DFT results

According to r2SCAN, tetragonal RaCaSi (No. 129) has a minimum calcium–silicon bond distance d_min of 3.08 Å and a minimum radium–silicon bond distance d_min of 3.46 Å.

According to r2SCAN+rVV10, triclinic Ag2CuPdBr6 (No. 1) has a minimum copper–bromine bond distance d_min of 2.38 Å, a minimum palladium–bromine bond distance d_min of 2.44 Å and a minimum silver–bromine bond distance d_min of 2.66 Å.